Computed values

With LAK on r²SCAN geometries, we obtain for AlAs (F-43m) with Si on 1.56% of the Al sites (3.4×10²⁰ cm⁻³) (periodic array of neutral dopants, at the undoped r2SCAN lattice, no spin-orbit coupling) (remark: not checked against measurements) a Fermi energy above the conduction band edge for jellium doping of the pure host to the same electron density of 0.198 eV.
With HSE06 on r²SCAN geometries, we obtain for rutile GeO2 (P42/mnm) with H on 3.12% of the O sites (2.2×10²¹ cm⁻³) (periodic array of neutral dopants, at the undoped r2SCAN lattice, no spin-orbit coupling) (remark: not checked against measurements; the band is ill-defined, so it's taken as rigid; dopant states pin the Fermi level, so the carrier count is an estimate) an electron Fermi energy referenced to the conduction band edge of 0.979 eV.
With TASK on r²SCAN geometries, we obtain for In2O3 (Ia-3) with Cl on 1.04% of the O sites (4.8×10²⁰ cm⁻³) (periodic array of neutral dopants, at the undoped r2SCAN lattice, no spin-orbit coupling) (remark: not checked against measurements) an electron Fermi energy (EF − Ec) from the unperturbed host band structure at the same carrier concentration of 0.758 eV and a density of states at EF with the host bands unperturbed and EF shifted to give the same electron concentration of 1.1e+21 per eV per cm³.
Calculations on ZnO (P63mc) with V on 6.25% of the Zn sites (2.6×10²¹ cm⁻³) (periodic array of neutral dopants, at the undoped r2SCAN lattice, no spin-orbit coupling) with TASK on r²SCAN geometries (remark: not checked against measurements; the band is ill-defined, so it's taken as rigid; the Fermi level is uncertain; dopant states pin the Fermi level, so the carrier count is an estimate) yield an electron Fermi energy referenced to the conduction band edge of 1.474 eV.
With TASK on r²SCAN geometries, we obtain for Zn₂SnO₄ (P₄₁₂₂) doped with 1.5×10^21 cm^-3 Ti on Zn sites (6.25% substitution) (ordered neutral dopants, site CN = 6 (O neighbors), undoped-host lattice (r2SCAN), site sym. 2, w/o SOC) (remark: not checked against measurements; the Fermi level is uncertain) an electron Fermi energy referenced to the conduction band edge of 1.252 eV.
Calculations on cubic BN (F-43m) with O on 3.12% of the N sites (2.7×10²¹ cm⁻³) (periodic array of neutral dopants, at the undoped r2SCAN lattice, no spin-orbit coupling) with r2SCAN (remark: not checked against measurements) yield a Fermi energy above the conduction band edge for jellium doping of the pure host to the same electron density of 0.743 eV.
Calculations on cubic SrTiO₃ (Pm-3m) with a 12.5% Ta fraction on the Ti sublattice (2.1×10²¹ cm⁻³) (neutral dopants arranged periodically, fixed undoped r2SCAN cell, without spin-orbit interaction) with LAK on r²SCAN geometries (remark: not checked against measurements; forms that distort the whole host were lower) yield an electron Fermi energy referenced to the conduction band edge of 0.233 eV.
With r2SCAN, we obtain for α-Ga₂O₃ (R-3c) doped with Ge on 6.25% of the Ga sites (2.6×10²¹ cm⁻³) (neutral dopants arranged periodically, fixed undoped r2SCAN cell, without spin-orbit interaction) (remark: not checked against measurements) a Fermi energy above the conduction band edge for jellium doping of the pure host to the same electron density of 1.813 eV.
With LAK on r²SCAN geometries, we obtain for P63mc GaN containing 1.2×10²¹ cm⁻³ of Cl_N substitutional defects (2.78% of N sites) (neutral dopants arranged periodically, fixed undoped r2SCAN cell, without spin-orbit interaction) (remark: not checked against measurements) a Fermi energy above the conduction band edge for jellium doping of the pure host to the same electron density of 1.775 eV.
With LAK on r²SCAN geometries, we obtain for heavily doped InGaZnO₄ (R3m) in which 1.4×10²¹ antimony atoms per cm³ replace 11.1% of the zinc atoms (crystalline, separate Ga and Zn layers, periodic dopants (q = 0, site sym. m), undoped r2SCAN cell, w/o SOC) (remark: not checked against measurements; another form is close in energy, and other methods may prefer it) a Fermi energy above the conduction band edge for jellium doping of the pure host to the same electron density of 1.312 eV.
Calculations on InGaZnO4 (R3m) with Ta on 4% of the In sites (4.9×10²⁰ cm⁻³) (crystal with Ga and Zn in separate layers, periodic array of neutral dopants, at the undoped r2SCAN lattice, no spin-orbit coupling) with LAK on r²SCAN geometries (remark: not checked against measurements) yield an electron Fermi energy (EF − Ec) from the unperturbed host band structure at the same carrier concentration of 1.107 eV and a density of states at EF with the host bands unperturbed and EF shifted to give the same electron concentration of 1.7e+21 per eV per cm³.
With LAK on r²SCAN geometries, we obtain for Si3Ge (P-4m2) with Sb on 0.521% of the Si sites (1.9×10²⁰ cm⁻³) (ordered alloy, periodic array of neutral dopants, site beside 2 Si and 2 Ge, at the undoped r2SCAN lattice, site symmetry mm2, no spin-orbit coupling) (remark: not checked against measurements; another form is close in energy, and other methods may prefer it) an electron Fermi energy (EF − Ec) from the unperturbed host band structure at the same carrier concentration of 0.202 eV and a density of states at EF with the host bands unperturbed and EF shifted to give the same electron concentration of 2.4e+21 per eV per cm³.
With LAK on r²SCAN geometries, we obtain for InGaZnO4 (R3m) with Re on 11.1% of the Zn sites (1.4×10²¹ cm⁻³) (crystal with Ga and Zn in separate layers, periodic array of neutral dopants, at the undoped r2SCAN lattice, site symmetry 1, no spin-orbit coupling) (remark: not checked against measurements; another form is close in energy, and other methods may prefer it) a Fermi energy above the conduction band edge for jellium doping of the pure host to the same electron density of 1.312 eV.
With TASK on r²SCAN geometries, we obtain for GaAlAs2 (P-4m2) with Si on 12.5% of the Ga sites (1.4×10²¹ cm⁻³) (ordered alloy, periodic array of neutral dopants, at the undoped r2SCAN lattice, no spin-orbit coupling) (remark: not checked against measurements; the sampled k-points may miss some valleys) an electron Fermi energy referenced to the conduction band edge of 0.558 eV.
Calculations on S-substituted 3C-SiC (F-43m, 1.56% of the Si sublattice, dopant concentration 7.6×10²⁰ cm⁻³) (periodically repeated neutral impurity with -43m point symmetry, at the pure host's r2SCAN lattice constants, SOC not included) with HSE06 on r²SCAN geometries (remark: not checked against measurements; another form is close in energy, and other methods may prefer it) yield an electron Fermi energy (EF − Ec) from the unperturbed host band structure at the same carrier concentration of 0.658 eV and a density of states at EF with the host bands unperturbed and EF shifted to give the same electron concentration of 3.9e+21 per eV per cm³.
With r2SCAN, we obtain for ZnSe:I (F-43m, N_I = 6.9×10²⁰ cm⁻³, 3.12% of Se sites) (neutral dopants arranged periodically, fixed undoped r2SCAN cell, without spin-orbit interaction) (remark: not checked against measurements; the sampled k-points may miss some valleys) an electron Fermi energy referenced to the conduction band edge of 1.152 eV.